crystal	symmetry	theory	result	expt.
Sr2C2S	P4/nmm	r2SCAN	crystallographic density D_x 3.39 g cm⁻³; E_compound − E_competing phases 16 meV per atom; cohesive energy per atom 5.41 eV/atom	-
V2O5	C2/m	r²SCAN+U	crystallographic density D_x 3.30 g cm⁻³	V2O5 (orthorhombic, Pmmn): density = 3.35 g/cm³ (theoretical density)
W2HgAs	P4/nmm	r²SCAN+rVV10	crystallographic density D_x 14.09 g cm⁻³; E_compound − E_competing phases 110 meV per atom; cohesive energy per atom 5.09 eV/atom; density of states at the Fermi energy 0.37 per eV per atom	-
Ti2V2O9	I4/m, No. 87	r2SCAN	crystallographic density D_x 2.16 g cm⁻³; E_compound − E_competing phases 49 meV per atom; cohesive energy per atom 6.24 eV/atom	-
CaMo2O4	Fd-3m, No. 227	r²SCAN+U	crystallographic density D_x 5.15 g cm⁻³	-
hetaerolite (zinc manganese oxide)	-	r²SCAN+U+rVV10	crystallographic density D_x 5.29 g cm⁻³; E_compound − E_competing phases -33 meV per atom	density = 5.18 g/cm³ (hetaerolite, tetragonal, specific gravity of mineral)
CsAu5Te3	P21/m, No. 11	r²SCAN+rVV10	crystallographic density D_x 8.89 g cm⁻³; E_compound − E_competing phases 88 meV per atom; cohesive energy per atom 3.25 eV/atom	-
SbTeI	Pnma	optB86b-vdW	crystallographic density D_x 5.52 g cm⁻³	density = 5.96 g/cm³ (298 K, X-ray)
Li5Cu9S9	R3m, No. 160	PBEsol	crystallographic density D_x 4.14 g cm⁻³; density of states at the Fermi energy 0.47 per eV per atom	-
MgFe2SnS6	P-3m1	r2SCAN	crystallographic density D_x 3.39 g cm⁻³; E_compound − E_competing phases 59 meV per atom; cohesive energy per atom 3.89 eV/atom	-
Ge2SiO6	P42/mnm, No. 136	r2SCAN	crystallographic density D_x 5.66 g cm⁻³; E_compound − E_competing phases 62 meV per atom; cohesive energy per atom 5.43 eV/atom	-
Sr2Pr2NiCrO8	Amm2, No. 38	r²SCAN+U	crystallographic density D_x 6.32 g cm⁻³; E_compound − E_competing phases -2 meV per atom	-
FeCoIr2	P4/mmm	r2SCAN	crystallographic density D_x 15.85 g cm⁻³; E_compound − E_competing phases 79 meV per atom; cohesive energy per atom 5.95 eV/atom; density of states at the Fermi energy 0.60 per eV per atom	-
LaRhPtSi	Cmcm, No. 63	r2SCAN	crystallographic density D_x 9.95 g cm⁻³; E_compound − E_competing phases -102 meV per atom; cohesive energy per atom 6.21 eV/atom; density of states at the Fermi energy 0.34 per eV per atom	-
FePd6Bi	Fm-3m	r2SCAN	crystallographic density D_x 11.86 g cm⁻³; E_compound − E_competing phases 41 meV per atom; cohesive energy per atom 4.10 eV/atom; density of states at the Fermi energy 0.18 per eV per atom	-
NaBiTe2	R-3m, No. 166	r2SCAN	crystallographic density D_x 6.14 g cm⁻³; E_compound − E_competing phases -58 meV per atom	-